Calculated properties

r2SCAN+rVV10 gives CaNiZn4 [P-6m2] a theoretical electronic band gap of 0.00 eV. r2SCAN+SOC predicts that Ir2Ni [Immm] has a density of electronic states g(E) within roughly 0.2 eV on either side of the Fermi level of 1.066 states/eV per atom and an average Fermi velocity of 3.529 10⁵ m/s. PET-OMAD-S (machine-learned potential) gives Ti2Ru3RhAl2 [P4/mmm, #123] (remark: without LO-TO splitting) an ω_max(Γ) of 392 cm^-1. r²SCAN predicts that MgYRhCu [F-43m] has a ρ of 6.479 g/cm^3, an average nearest-neighbor distance of 2.855 Å, a cell length a of 6.594 Å and a Rh-site bond length averaged over the 8 nearest neighbours of 2.855 Å. rev-vdW-DF2 predicts that Sb4Se3 [R-3m, #166] (+2% strain applied along the [1-100] axis) has a wavenumber of the lowest-lying optical phonon at the Brillouin zone centre (negative if imaginary) of 31.48 cm^-1. r²SCAN gives KCuC2 [C2/m, #12] an ε∞ (isotropic average) of 3.794 and a zero-frequency electronic refractive index (directional average) of 1.948. LDA predicts that Fe3PbSb2 [P-6m2] (remark: doubtful: it includes the strain energy of another functional's geometry) has a formation enthalpy of 0.31 eV per atom. HSE gives SrAgAsO4 [Cmcm, #63] (lattice fixed to that of CaAgAsO4) an average nearest-neighbor distance of 1.861 Å and a Sr-site bond length averaged over the 6 nearest neighbours of 2.415 Å. HLE16 gives Sr2Cu2HfSe5 [C2/m, #12] a hole conductivity effective mass (directional harmonic mean) of 0.639 m₀. HSE gives ordered ZnGeP1.5Sb0.5 [C2, #5] (-1.2% strain applied along the [010] axis) a wavenumber of the lowest-lying optical phonon at the Brillouin zone centre (negative if imaginary) of 81.50 cm^-1. HSE06+D3(BJ) gives ZrPtSSe3 [P3m1, #156] (biaxial ε∥ = +1.5%, (0001) plane) a theoretical electronic band gap of 0.19 eV. r2SCAN+rVV10 predicts that ordered Ba0.25Ca0.75S [Cmmm, #65] has an atomic volume of 25.3 Å^3/atom. GGA-PBEsol predicts that Ag3TiF7 [Cm] (remark: doubtful) has a hole conductivity effective mass (directional harmonic mean) of 4.729 m₀. GLLB-SC predicts that zinc-blende Si0.5Ge0.5 [F-43m, #216] (+2% biaxial strain parallel to (110), zero out-of-plane strain) has a theoretical smallest direct gap of 1.710 eV. HSE12s predicts that AgNO3 [R3c, #161] has a theoretical smallest direct gap of 3.596 eV. HISS gives CuAuSn [I4mm, #107] (remark: without LO-TO splitting) an ω_max(Γ) of 186 cm^-1. PET-OMat-S (machine-learned potential) predicts that ordered Mg0.4Hg0.4Zn0.2S [R3m, #160] has a formation enthalpy of -0.76 eV per atom. r²SCAN gives CdHgZn2Te4 [R3m] a formation enthalpy of -0.45 eV per atom. r²SCAN gives ordered ZnS0.25Se0.5Te0.25 [R3m, #160] an atomic volume of 19.3 Å^3/atom. GFN1-xTB (tight binding) gives ZrS3 [P21/m] (+1% uniaxial strain along [100]) (remark: doubtful: it relaxed to a cell whose proportions differ from the given one's by over 8%; without LO-TO splitting) an ω_max(Γ) of 487 cm^-1. Experiment gives unstrained ZrS3 (P21/m) a highest zone-centre phonon of 530 cm⁻¹ (298 K, Ag mode, Raman). r²SCAN predicts that Zr3SnO8 [Immm, #71] has a bulk modulus B0 of 213 GPa. r2SCAN+SOC predicts that NaAg2AlCl6 [R3, #146] has a hole conductivity effective mass (directional harmonic mean) of 2.944 m₀. r2SCAN+SOC gives V5Si [Cmmm] a density of electronic states g(E) within roughly 0.2 eV on either side of the Fermi level of 0.839 states/eV per atom. GGA-PBEsol gives CoTlSi [P2_1/m, #11] (remark: without LO-TO splitting) an ω_max(Γ) of 408 cm^-1. GW (G0W0 from r2SCAN) predicts that Mg2CdO3 [P-3m1] has a theoretical smallest direct gap of 4.172 eV. GGA-PBEsol predicts that MgZnS2 [I-42d] has a theoretical electronic band gap of 2.69 eV. PET-OMat-S (machine-learned potential) gives Cs4GaBr5 [I4, #79] a formation enthalpy of -1.65 eV per atom. GGA-PBEsol gives Ba2P [I4_1/amd, #141] a bulk modulus B0 of 18 GPa. HSE gives LaLuCu2O2S2 [P4mm, #99] a theoretical smallest direct gap of 2.378 eV. HISS predicts that ScIrGa2 [Cmcm, #63] (at 1.5 gigapascals) (remark: without LO-TO splitting) has an ω_max(Γ) of 243 cm^-1. r²SCAN gives Sr2SnPbSi [Pm, #6] (biaxial ε∥ = +1.2%, (010) plane) a wavenumber of the lowest-lying optical phonon at the Brillouin zone centre (negative if imaginary) of 51.46 cm^-1. r²SCAN predicts that alpha-cristobalite GeO2 [P41212] (remark: doubtful: two programs disagree under PBEsol) has an average nearest-neighbor distance of 1.744 Å and a mean separation ⟨d⟩ between oxygen and its 2 closest neighbors of 1.745 Å.